Simulation summary

Ca4Ru2O9 (space group P2_1/c), (10-1) surface, terminated by 3 O over CaRu2, from the bulk band edges by DFT-r2SCAN → CBM depth below vacuum 3.80 eV
CdSiSb2 (space group I-42d), Ni on Cd's site by r2SCAN+rVV10 with HSE06 band edges → (0/-) acceptor level above the valence band 0.29 eV, (0/-) acceptor level below the conduction band 0.65 eV, (-/2-) double acceptor level above the valence band 0.72 eV, (-/2-) double acceptor level below the conduction band 0.22 eV
CdZn2Te3 (space group Cc), interstitial Te, in the growth that favours it most by r2SCAN+rVV10 with HSE06 band edges → defect formation energy at the valence band maximum (q = +2) 2.26 eV, defect formation energy at the valence band maximum (q = +1) 2.07 eV, defect formation energy at the valence band maximum (q = 0) 2.43 eV, defect formation energy at the valence band maximum (q = -2) 6.40 eV
luzonite-type In3GaAs4 (space group P-43m), self-localized electron by r2SCAN+rVV10 (remark: no self-trapped carrier was found) → energy gain of the trapped state over the delocalized state 0.00 eV
wolframite-type MnMoO4, (001) surface, terminated by O over O and MnMo by r2SCAN+U → γ_surf 0.83 J/m2
BiIn2GaS6 (space group P21/m) by r2SCAN+rVV10 with HSE06 band edges → p-type doping limit above the VBM 0.81 eV, n-type Fermi-level limit below the conduction band edge 0.32 eV
CdPdF6 (space group R-3), Y on Cd's site by DFT-HSE06 (remark: further charges may be stable) → (+/0) donor level above the valence band 2.98 eV, (+/0) donor level below the conduction band 1.10 eV
4H-SiC, P_Si-N_i by DFT-r2SCAN → (2+/+) double donor level above the valence band -0.15 eV, (+/0) donor level above the valence band 1.22 eV
Ag2CdGeTe2Se2 (space group C2), N on Te's site, in the growth that favours it most by r2SCAN+rVV10 with HSE06 band edges → energy of defect formation with the Fermi level at the gap centre 3.28 eV
zircon-type ZrSiO4 (space group I4_1/amd), diffusion of interstitial S, q=+2 by DFT-r2SCAN → E_m along [0 0 1] 1.51 eV, 3D migration energy E_m (upper bound) 2.01 eV
β-Ga2O3, Ca_Ga-Cl_O by DFT-r2SCAN → E(d = 3.53 Å) − E(nearest pair) for q = 0 (lowest found) 0.03 eV, E(d = 3.65 Å) − E(nearest pair) for q = 0 (lowest found) 0.03 eV, E(d = 4.4 Å) − E(nearest pair) for q = 0 (lowest found) 0.35 eV
Na2Ga2GeSe6 (space group Fdd2), (100) surface, terminated by Se over Na, from the bulk band edges by r2SCAN+rVV10 → CBM depth below vacuum 3.84 eV